Computed values

Formula; Symmetry; Functional; Result
rhombohedral Y8GeAs3Te4; R-3m, no. 166; r2SCAN+rVV10; "occupation n_4d per Y atom 2.0; occupation n_4s per Ge atom 1.3; occupied Ge 4s band center relative to the Fermi level -8.54 eV; occupation n_4p per Ge atom 3.3; occupied Ge 4p band center relative to the Fermi level -2.05 eV; occupation n_4s per As atom 1.5"
LaNi2Sb2; P4/nmm; r2SCAN; "occupation n_5s per Sb atom 1.6; occupied Sb 5s band center relative to the Fermi level -10.02 eV; occupation n_5p per Sb atom 3.5; occupied Sb 5p band center relative to the Fermi level -3.75 eV"
hexagonal Sc4As3Te; P6_3/mmc, no. 194; r2SCAN; electronic DOS at the Fermi energy 0.23 per eV per atom
tetragonal Y2Rh4Cu2B; I4/mmm, no. 139; r2SCAN; atomic volume 14.8 Å^3/atom
Rb2AgBr2Cl2; Pmm2; r2SCAN+rVV10; magnetic moment per atom 0.00 Bohr magnetons per atom
triclinic C12H8ClNO5S; P-1, no. 2; r2SCAN+rVV10; atomic volume 11.1 Å^3/atom
rhombohedral Ba3LuCrS6; R-3c, no. 167; r2SCAN+rVV10; "E_hull 0.0 meV per atom; atomization energy per atom 5.24 eV/atom; crystal density 5.03 g/cm³"
triclinic C15H9BrClN2O3Re; P-1, no. 2; r2SCAN+rVV10; energy separation between the two highest valence bands 0.00 eV
tetragonal Sc4Pd3Ag; P4/mmm, no. 123; r2SCAN; "shear elastic modulus 40.2 GPa; Young's modulus 108 GPa; lateral contraction ratio ν 0.34; crystal density 6.86 g/cm³; B 112 GPa; elastic anisotropy index Aᵁ 0.05"
orthorhombic Ni3Cu3Ga2; Pmmm, no. 47; r2SCAN; "shear elastic modulus 74.9 GPa; Young's modulus 197 GPa; lateral contraction ratio ν 0.32; crystal density 9.13 g/cm³; B 179 GPa; elastic anisotropy index Aᵁ 0.90"
tetragonal Cu2FeInS4; I-42m, no. 121; r2SCAN; magnetic moment per atom 0.00 Bohr magnetons per atom
BaRh2Sn; Pmmn; r2SCAN; "ωp 2.99 eV; rms electron group velocity at EF 3.66 ×10⁵ m/s; ρ·λ 21.8 ×10⁻¹⁶ Ω m²; ħω_p,min 1.44 eV; ωp,max 3.81 eV; product of bulk resistivity and mean free path (ρ0λ) along the optimal axis 14.7 ×10⁻¹⁶ Ω m²"
BaPt2In9; P6/mmm; r2SCAN; "Fermi-level DOS projected onto Ba 5d orbitals (per eV per Ba atom) 0.46; Fermi-level DOS projected onto Pt 5d orbitals (per eV per Pt atom) 0.29; Fermi-level DOS projected onto In 5s orbitals (per eV per In atom) 0.17; Fermi-level DOS projected onto In 5p orbitals (per eV per In atom) 0.22"
trigonal RbAu3Se2; P-3m1, no. 164; HSE06; calculated band gap Eg 1.94 eV
rhombohedral Ca2RhB; R3m, no. 160; r2SCAN+rVV10; "unscreened free-carrier plasma energy ħω_p 4.41 eV; lowest principal unscreened plasma frequency 2.49 eV; lowest plasmon energy ħω_pl 8.80 eV; negative of the ratio of the real to the imaginary part of the permittivity at 633 nm 0.16; solar absorptance αs (opaque) 39 %; visible light transmittance of a 10 nm film 36 %"
Nb12Sn3Bi; Pmmm; r2SCAN; calculated SOC-corrected band gap 0.00 eV
monoclinic TaNb4Se2S2; C2/m, no. 12; r2SCAN; "ωp 3.22 eV; rms electron group velocity at EF 3.97 ×10⁵ m/s; ρ·λ 21.1 ×10⁻¹⁶ Ω m²; ħω_p,min 2.71 eV; ωp,max 3.94 eV; product of bulk resistivity and mean free path (ρ0λ) along the optimal axis 14.3 ×10⁻¹⁶ Ω m²"
hexagonal ZnMn4N3; P6_3/mmc, no. 194; HSE06; calculated band gap Eg 0.00 eV
ScRu4B4; I41/acd; r2SCAN; "occupation n_3d per Sc atom 1.7; occupied Sc 3d band center relative to the Fermi level -2.19 eV; occupation n_4d per Ru atom 7.2; occupied Ru 4d band center relative to the Fermi level -2.95 eV; occupation n_2p per B atom 2.4; occupied B 2p band center relative to the Fermi level -4.42 eV"
Ca2ZnMoO6; P21/c; HSE06; "calculated smallest valence-to-conduction band separation at the same k-point 3.78 eV; calculated SOC-corrected band gap 3.75 eV"
monoclinic Ca2TeO5; C2/c, no. 15; r2SCAN shifted to the HSE06 gap; "refractive index in the long-wavelength limit 1.83; high-frequency dielectric constant 3.33; 589 nm refractive index 1.85; Δn (long-wavelength limit) 0.032; birefringence at 589 nm 0.034; reciprocal dispersive power 43"
rhombohedral CePuO4; R-3m, no. 166; r2SCAN+U; formation energy -3.69 eV/atom
orthorhombic C6H8MnO4S2; P2_12_12, no. 18; r2SCAN+rVV10 shifted to the HSE06 gap; "refractive index n along [100] at λ = 589 nm 1.72; refractive index n along [010] at λ = 589 nm 1.83; refractive index along the c axis at 589 nm 1.73"
cubic MnNi4Au; F-43m, no. 216; r2SCAN; "principal component of the electric field gradient at the manganese site 0.00 ×10²¹ V/m²; principal component of the electric field gradient at the nickel site 1.66 ×10²¹ V/m²; EFG asymmetry (Ni) 0.00; absolute value of the nuclear quadrupole coupling constant of nickel 6.51 MHz; position of the highest-frequency peak in the nickel NQR spectrum 3.25 MHz; principal component of the electric field gradient at the gold site 0.00 ×10²¹ V/m²"
monoclinic Ca2ZnPuO6; P2_1/c, no. 14; r2SCAN+U; "mean atoms-in-molecules (AIM) charge on Ca 1.61 e; mean atoms-in-molecules (AIM) charge on Zn 1.40 e; mean atoms-in-molecules (AIM) charge on Pu 2.60 e; mean atoms-in-molecules (AIM) charge on O -1.20 e"
monoclinic InSbSeS2; P2_1/m, no. 11; r2SCAN+rVV10; "avg. Bader vol. (In) 18.4 Å³; avg. Bader vol. (Sb) 23.8 Å³; avg. Bader vol. (Se) 36.7 Å³; avg. Bader vol. (S) 26.2 Å³"
C6H10N20O6; P-1; r2SCAN+rVV10 shifted to the HSE06 gap; "calculated offset of the absorption onset above the band gap 0.24 eV; direct optical absorption onset E_onset at 10 μm⁻¹ 3.25 eV; direct absorption coefficient at 589 nm 0.00 per μm; ideal solar conversion efficiency of a 0.5 micron thick PV cell without phonon-assisted absorption 4.6 %"
trigonal Li6Ce2UN6; P-31m, no. 162; r2SCAN; "principal component of the electric field gradient at the lithium site -0.14 ×10²¹ V/m²; EFG asymmetry (Li) 0.63; absolute value of the nuclear quadrupole coupling constant of lithium 0.133 MHz; position of the highest-frequency peak in the lithium NQR spectrum 0.071 MHz; principal component of the electric field gradient at the nitrogen site 0.73 ×10²¹ V/m²; EFG asymmetry (N) 0.64"
monoclinic Tl2MnU2Se6; C2/m, no. 12; r2SCAN+rVV10; "principal component of the electric field gradient at the thallium site -7.26 ×10²¹ V/m²; EFG asymmetry (Tl) 0.12; principal component of the electric field gradient at the manganese site -1.41 ×10²¹ V/m²; EFG asymmetry (Mn) 0.59; absolute value of the nuclear quadrupole coupling constant of manganese 11.3 MHz; position of the highest-frequency peak in the manganese NQR spectrum 3.19 MHz"
hexagonal zirconium disulfide; P6_3mc, no. 186; r2SCAN+rVV10; "Pugh ratio (K/G) 1.66; longitudinal sound velocity 4.23 km s⁻¹; shear-wave speed cs 2.44 km s⁻¹; average sound velocity 2.71 km s⁻¹; Debye temperature θD 283 K; minimum lattice thermal conductivity 0.62 W/m·K"
La5Sb4Te; Immm; r2SCAN+rVV10; electronic DOS at the Fermi energy 0.27 per eV per atom
monoclinic Bi4O5Br2; P2_1, no. 4; r2SCAN; "shear elastic modulus 22.1 GPa; Young's modulus 55.2 GPa; lateral contraction ratio ν 0.25; crystal density 7.93 g/cm³; B 34.8 GPa; elastic anisotropy index Aᵁ 0.65"